| Crystal | Space group | System | Functional | Result |
|---|---|---|---|---|
| rhombohedral ordered Zr₀.₈Ti₀.₂N | R-3m | hafnium on the zirconium site (Hf_Zr) (site 2 of 2), doped with 25% hafnium | r2SCAN | average DOS within approximately ±0.4 eV of the Fermi level 0.343 states/eV per atom |
| L12 Au₃Cu | - | palladium on the copper site (Pd_Cu), doped with 25% palladium | PBEsol | average DOS within approximately ±0.4 eV of the Fermi level 0.307 states/eV per atom |
| tetragonal TiVN₂ | P4/mmm | - | r2SCAN | average DOS within approximately ±0.4 eV of the Fermi level 0.659 states/eV per atom; VRH shear modulus G 182.9 GPa; Hill Young's modulus E_H 459.4 GPa; ν_H 0.256; polycrystalline P-wave velocity 9.812 km/s; transverse sound velocity v_t of the polycrystalline aggregate 5.620 km/s |
| Sr4PdZn3 | Pmm2 | - | HSE06 | average DOS within approximately ±0.4 eV of the Fermi level 0.582 states/eV per atom |
| γ′-trinickel aluminide | - | lead on the nickel site (Pb_Ni), doped with 16.7% lead | AM05 | average DOS within approximately ±0.4 eV of the Fermi level 0.588 states/eV per atom; net spin magnetic moment per cell 0.000 Bohr magnetons; maximum local spin moment 0.000 Bohr magnetons |
| rhombohedral YPt₄GaAl₂ | R-3m | lead on the gallium site (Pb_Ga), 1 of 4 replaced | r2SCAN+rVV10 | average DOS within approximately ±0.4 eV of the Fermi level 0.246 states/eV per atom |
| Ta2CoNi5Al4 | I4/mmm | - | PBEsol | average DOS within approximately ±0.4 eV of the Fermi level 0.688 states/eV per atom; VRH shear modulus G 78.58 GPa; Hill Young's modulus E_H 207.8 GPa; maximum phonon frequency at Γ (simulation cell) 385.7 cm⁻¹; enthalpy of mixing ΔH_mix from the P4/mmm end members TaCo₃Al₂ and TaNi₃Al₂ 7.715 meV atom⁻¹; ν_H 0.323 |
| InNiGe | F-43m | - | r2SCAN+rVV10 | average DOS within approximately ±0.4 eV of the Fermi level 0.363 states/eV per atom |
| D022 titanium trialuminide | - | magnesium on the titanium site (Mg_Ti), doped with 11.1% magnesium | HSE06 | average DOS within approximately ±0.4 eV of the Fermi level 0.325 states/eV per atom |
| trigonal ZrMoCN | P3 | neutral molybdenum antisite on the zirconium site (Mo_Zr) (3-fold site), supercell of 36 atoms | TPSS | average DOS within approximately ±0.4 eV of the Fermi level 0.400 states/eV per atom |
| NbMoCo4 | P-6m2 | neutral Mo vacancy, 36-atom cell | r2SCAN | average DOS within approximately ±0.4 eV of the Fermi level 1.038 states/eV per atom; spin polarization around the Fermi energy -30.15 %; net spin magnetic moment per cell 40.38 Bohr magnetons; maximum local spin moment 1.745 Bohr magnetons |
| Co4N | Pm-3m | Mg substituting for Co (12-fold site), 3.12% Mg | LDA | average DOS within approximately ±0.4 eV of the Fermi level 1.211 states/eV per atom; spin polarization around the Fermi energy -58.15 %; net spin magnetic moment per cell 44.42 Bohr magnetons; maximum local spin moment 1.897 Bohr magnetons |
| trigonal Sr₃HfV₂O₉ | P-3m1 | iron on the vanadium site (Fe_V), 1 of 4 replaced | r2SCAN | average DOS within approximately ±0.4 eV of the Fermi level 0.190 states/eV per atom |
| orthorhombic TaVGe | Pnma | - | r2SCAN | average DOS within approximately ±0.4 eV of the Fermi level 0.420 states/eV per atom |
| tetragonal SrCa₂Pd₂ | P4/mbm | nickel on the palladium site (Ni_Pd), 1 of 12 replaced | HSE06 | average DOS within approximately ±0.4 eV of the Fermi level 0.377 states/eV per atom |
| L10 NiCu | P4/mmm | Ag substituting for Ni, 1 in 16 | r2SCAN | average DOS within approximately ±0.4 eV of the Fermi level 1.335 states/eV per atom |